Crystal  Space group  Case  Theory  Largest lasting magnetic moment of any d shell in the paramagnetic regime [μB]  Largest unscreened (instantaneous) d-shell local moment [μB]
Ba2V2O5  P4/mmm, no. 123  neutral Va(Ba) defect (12-fold site), 36-atom cell  PBEsol+DMFT  1.172  1.875